model native oxide of Mo: a-MoO3, 4.1 OH nm⁻², reaction O-H* + Ru(tmm)(CO)3 → O-Ru(CO)3(tmm·H)* (Ru(tmm)(CO)3 = tricarbonyl(trimethylenemethane)ruthenium) at a full inhibitor layer of pyridine (bound by pyridine → C5H4N* + H*; 2.0 per nm²), 1.46 nm² periodic slab, gas held at 10 Pa by transition-state theory on r2SCAN+rVV10 (remark: not checked against measurements; a structure isn't fully relaxed; from a constrained structure, not a true saddle; its electronic state is in doubt; one patch of a glass that a learned potential made; the product can fall back, so it assumes a further step that takes 1 s; with estimated vibrations) → base-10 logarithm of the per-site net rate in s⁻¹ at 150 °C, assuming no competing reactions -4.9, base-10 logarithm of the per-site net rate in s⁻¹ at 250 °C, assuming no competing reactions -6.6, base-10 logarithm of the per-site net rate in s⁻¹ at 350 °C, assuming no competing reactions -7.6
amorphous HfO2 with 6.7 OH per nm², reaction O-[C6H15Si]* + Hf(NMe2)4 → O-Hf(NMe2)3* + [C6H15Si]NMe2 (Hf(NMe2)4 = tetrakis(dimethylamido)hafnium) at a full inhibitor layer of butyl(dimethylamino)dimethylsilane (bound by SiMe2(nBu)(NMe2) + H* → SiC6H15* + C2H7N; 2.5 per nm²), less one molecule per cell,, 1.19 nm² cell, gas at 10 Pa by transition-state theory on ωB97M-V//r2SCAN+rVV10 (remark: not checked against measurements; from a constrained structure, not a true saddle; one patch of a glass that a learned potential made; other bonds change too; with estimated vibrations) → base-10 logarithm of the per-site net rate in s⁻¹ at 150 °C, assuming no competing reactions -19.0, base-10 logarithm of the per-site net rate in s⁻¹ at 250 °C, assuming no competing reactions -16.7, base-10 logarithm of the per-site net rate in s⁻¹ at 350 °C, assuming no competing reactions -15.1
amorphous Al2O3 with 7.2 OH per nm², reaction [C6H5FN]* + MoCl5 → Cl* + [C6H5FN]MoCl4 at a full inhibitor layer of FC6H4NH2 (bound by FC6H4NH2 + OH* → C6H5NF* + H2O; 3.6 per nm²), 1.11 nm² cell, gas at 10 Pa by transition-state theory on optB88-vdW//r2SCAN+rVV10 (remark: not checked against measurements; from a constrained structure, not a true saddle; in the adsorbed product the ligand only bridges to the surface; one patch of a glass that a learned potential made; the adsorbed precursor is ionized, so this holds only at about one per cell; the constraint may raise the top; the slab has a lower form; with estimated vibrations) → base-10 logarithm of the per-site net rate in s⁻¹ at 250 °C, assuming no competing reactions -8.2, base-10 logarithm of the per-site net rate in s⁻¹ at 400 °C, assuming no competing reactions -6.9, base-10 logarithm of the per-site net rate in s⁻¹ at 550 °C, assuming no competing reactions -6.1
bare ruthenium(0001), reaction [C6H6N]* + Hf(MeCp)2Me2 → Me* + [C6H6N]Hf(MeCp)2Me* (Hf(MeCp)2Me2 = dimethylbis(methylcyclopentadienyl)hafnium) at a full inhibitor layer of aniline (bound by aniline → C6H6N* + ½ H2; 1.9 per nm²), 1.57 nm² periodic slab, gas held at 10 Pa by transition-state theory on rev-vdW-DF2//r2SCAN+rVV10 (remark: not checked against measurements; an unconfirmed saddle; the product can fall back, so it assumes a further step that takes 1 s; with estimated vibrations) → base-10 logarithm of the per-site net rate in s⁻¹ at 150 °C, assuming no competing reactions 2.6, base-10 logarithm of the per-site net rate in s⁻¹ at 250 °C, assuming no competing reactions -0.8, base-10 logarithm of the per-site net rate in s⁻¹ at 350 °C, assuming no competing reactions -3.0